With HSE, we obtain for a (11-20) slab of Ba2PdCuP2 in P-6m2, no. 187 (4.2 Å slab) a calculated Eg of 0.00 eV.
Calculations on a (100) slab of Na2CN2 in C2/m, no. 12 (14.2 Å slab) with HSE yield a mean NN distance of 1.700 angstrom, a film thickness (nucleus to nucleus) of 13.39 angstrom and a shortest interatomic distance d_min of 1.226 angstrom.
With r²SCAN, we obtain for a free-standing 2D crystal of TiMoSeTe3 in C2/m, no. 12 (1 monolayer) (remark: doubtful: it includes the strain energy of another functional's geometry) a ΔHf of -0.55 eV per atom.
With DFT-LDA, we obtain for Zr8OsRu in P-1, no. 2 (remark: doubtful: it includes the strain energy of another functional's geometry) an energy of mixing ΔE_mix (reference states: Zr4Ru and Zr4Os, both in space group I4/m) of -0.885 meV per atom.
Calculations on Zr2S3 in P-31c, no. 163 with GFN1-xTB (tight binding) (remark: doubtful: it relaxed to a cell whose proportions differ from the given one's by over 8%) yield a density of states within about 0.4 eV of the Fermi energy of 2.598 states/eV per atom.
With r²SCAN, we obtain for the (100) surface of LaFeSi2 in Cmcm (4.1 Å film) a γ_surf of 1.62 J/m².
Calculations on AgSCO3F3 in R-3 with rev-vdW-DF2 yield a ΔHf of -1.27 eV per atom.
Calculations on LaHfAs2 in R-3m with PET-OMat-S (machine-learned potential) yield a cell volume per atom of 24.0 Å³/atom.
With r2SCAN+D4, we obtain for a neutral chlorine vacancy defect (6-fold site) in Cs3CdCl5 in I4/mcm, no. 140 (36 atoms per supercell, pure elements as reference) (remark: doubtful: it includes the strain energy of another functional's geometry) a ΔEf of 3.57 eV.
With HSE, we obtain for tantalum at the tellurium position in Fr4TeO5 in I4, no. 79 (substitution level 1/4) (remark: doubtful: the cell's symmetry or starting geometry may have kept it from a lower structure) an energy of substitution of -5.03 eV.
Calculations on Cs2SrSn2S4 in C2/m, no. 12 with DFT-LDA yield a B0 of 29 GPa.
With r²SCAN, we obtain for a neutral nickel antisite on the uranium site in UNi2Al3 in Cmmm, no. 65 (36 atoms per supercell, pure elements as reference) (remark: doubtful) a ΔEf of 3.34 eV.
With PBEsol+U, we obtain for 2H-CuAlO2 a calculated Eg of 2.18 eV.
With rVV10, we obtain for Pt2PdTe4Se2 in Cm, no. 8 a cell volume per atom of 24.8 Å³/atom.
With r²SCAN, we obtain for silver at the magnesium position in ilmenite MgTiO3 (substitution level 1/8) a length of lattice vector a of 5.079 angstrom, a unit-cell parameter c of 14.00 angstrom, an average distance from the impurity site to the 6 nearest atoms of 2.234 angstrom and a lattice volume change on a per-atom basis of 1.839 %.
With r2SCAN+rVV10, we obtain for a free-standing 2D crystal of NiCO5 in P1, no. 1 (number of layers: 2) (remark: doubtful: the run may have ended in a false, metastable or unconverged electronic or spin state) an E_vac − EF of 5.71 eV.
Calculations on Al6S2OSe6 in Imm2 with r²SCAN (remark: doubtful) yield an electron effective mass of 0.27 m0.
Calculations on a neutral antimony antisite on the aluminum site in InAlBSb3 in Imm2, no. 44 (30 atoms per supercell, pure elements as reference) with r2SCAN+SOC (remark: doubtful: it includes the strain energy of another functional's geometry) yield a ΔEf of 2.16 eV.
Calculations on a neutral magnesium antisite on the calcium site (17-fold site) in Ca3Mg3In8 in C2/m, no. 12 (calculated in a cell of 28 atoms) with r²SCAN yield a mean outward displacement of first-shell atoms from the defect site of -0.020 angstrom and a displacement d_max of the most displaced host atom of 0.064 angstrom.
Calculations on LaYAu8Ag4 in P4/mmm, no. 123 with PET-OMAD-S (machine-learned potential) yield a ΔHf of -0.38 eV per atom.
Calculations on a neutral lithium interstitial in TlGeVCl6 in P312, no. 149 (calculated in a cell of 27 atoms) with WC yield a net magnetic moment of the simulation cell (spin only) of 7 μB and a largest atomic spin magnetic moment of 2.199 μB.
Calculations on Cl substituting for S (next to 1 Ca and 3 Mo) in CaMo6S8 in R-3 (1 in 16) with GFN1-xTB (tight binding) yield a density of states within about 0.4 eV of the Fermi energy of 0.631 states/eV per atom.
With HSE, we obtain for a (11-20) slab of Hf2AlN in R-3m, no. 166 (9.5 Å slab) (remark: doubtful: it includes the strain energy of another functional's geometry) a γ_surf of 2.01 J/m².
With r²SCAN, we obtain for W substituting for Ti in Ruddlesden-Popper Sr2TiO4 in I4/mmm (1 in 9) a length of lattice vector a of 3.908 angstrom, a unit-cell parameter c of 12.55 angstrom, an average distance from the impurity site to the 6 nearest atoms of 1.943 angstrom and a lattice volume change on a per-atom basis of 0.704 %.
Calculations on ZrSn3Te4S4 in P2/m, no. 10 with rev-vdW-DF2 yield a density of 5.380 g/cm³, a mean NN distance of 2.722 angstrom, a length of lattice vector a of 8.955 angstrom, a lattice parameter b of 3.793 angstrom, a unit-cell parameter c of 9.891 angstrom and a conventional unit-cell parameter β of 94.00 degrees.
Calculations on a sheet of SnAs in R3m (2 layers) with rMS-RPBEl yield a calculated direct band gap of 0.796 eV.
With HISS+SOC, we obtain for the (100) surface of Na2UO4 in Pbam (8.5 Å film) a calculated direct band gap of 4.273 eV.
Calculations on a sheet of Sb2Te5 in C2/m (2 layers) with optB86b-vdW yield an EA of 4.55 eV.
Calculations on a (110) slab of RuCo4Ni in Amm2, no. 38 (4.3 Å slab) with GGA-PBEsol yield a calculated Eg of 0.00 eV.
With DFT-LDA, we obtain for a (110) slab of NiCuAl in I4mm, no. 107 (4.1 Å slab) a calculated Eg of 0.00 eV.
With DFT-LDA, we obtain for ordered TlCl0.6Br0.4 in C2/m, no. 12 a hole eff. mass (directional harmonic avg.) of 0.551 m0.
With r²SCAN, we obtain for AuAg4Ga in Amm2 a density of states within about 0.4 eV of the Fermi energy of 0.253 states/eV per atom.